Simulation summary

| Formula | System | Functional | Remark | Result |
|---|---|---|---|---|
| transition state of the gas-phase protolysis WO2Cl2 + (CH3)2NNH2 → WO2(CH3N(CH3)NH)Cl + HCl | singlet path | ωB97X-D3(BJ) | - | imaginary-mode wavenumber (magnitude) 634 cm^-1; Hirshfeld charge of the first reactant fragment -0.29 e |
| TS of the protolysis WO(NH2)2F2(g) + NH3(g) → WO(NH2)3F(g) + HF(g) | singlet path | ωB97X-D3(BJ) | - | imaginary-mode wavenumber (magnitude) 72 cm^-1; Hirshfeld charge of the first reactant fragment -0.06 e |
| activated complex through which ZrH2Cl2 and SiH4 exchange ligands in the gas phase to form ZrH3Cl and SiH3Cl | singlet path | ωB97X-D3(BJ) | - | imaginary-mode wavenumber (magnitude) 242 cm^-1; internuclear distance R(Zr–Si) of the additional bond between the two reactant fragments 2.78 angstrom; MBO(Zr–Si) for the additional bond between reactants 1 and 2 0.35; internuclear distance R(Zr–H) of the additional bond between the two reactant fragments 2.26 angstrom; MBO(Zr–H) for the additional bond between reactants 1 and 2 0.18; Hirshfeld charge of the first reactant fragment -0.06 e |
| the transition state of the gas-phase silylation HfCl4 + Si2Cl6 → Hf(SiCl3)Cl3 + SiCl4 | singlet path | ωB97X-D3(BJ) | - | imaginary-mode wavenumber (magnitude) 112 cm^-1; length of the shorter additional bond between the reactants (Hf-Cl) 2.73 angstrom; MBO(Hf–Cl) for the shorter additional inter-reactant bond 0.34; length of the longer additional bond between the reactants (Hf-Cl) 2.79 angstrom; Hf-Cl Mayer bond index for the longer of the additional bonds between the reactant fragments 0.29; Hirshfeld charge of the first reactant fragment -0.10 e |
| TS of the protolysis BHBr2(g) + H2(g) → BH2Br(g) + HBr(g) | singlet path | ωB97X-D3(BJ) | - | imaginary-mode wavenumber (magnitude) 808 cm^-1; internuclear distance R(B–H) of the additional bond between the two reactant fragments 1.47 angstrom; MBO(B–H) for the additional bond between reactants 1 and 2 0.20; Hirshfeld charge of the first reactant fragment -0.12 e |
| the transition state of the gas-phase ligand exchange MoCp2Cl2 + AlH3 → MoHCpCl2 + AlH2Cp | singlet path, step 2 of 2 | ωB97X-D3(BJ) | - | imaginary-mode wavenumber (magnitude) 50 cm^-1; internuclear distance R(Mo–Al) of the additional bond between the two reactant fragments 2.63 angstrom; MBO(Mo–Al) for the additional bond between reactants 1 and 2 0.55; internuclear distance R(Mo–H) of the additional bond between the two reactant fragments 1.78 angstrom; MBO(Mo–H) for the additional bond between reactants 1 and 2 0.48; Hirshfeld charge of the first reactant fragment -0.09 e |
| TS of the protolysis Hf(OH)I3(g) + H2O(g) → Hf(OH)2I2(g) + HI(g) | singlet path | ωB97X-D3(BJ) | - | imaginary-mode wavenumber (magnitude) 533 cm^-1; Hirshfeld charge of the first reactant fragment 0.04 e |
| TS of the addition channel leading to Ru(OH)BrF4 in the gas-phase reaction of RuOF4 with HBr | singlet path | ωB97X-D3(BJ) | spin-contaminated | imaginary-mode wavenumber (magnitude) 1319 cm^-1; Hirshfeld charge of the first reactant fragment -0.10 e; unsigned net spin population on reactant 1's atoms 0.00 |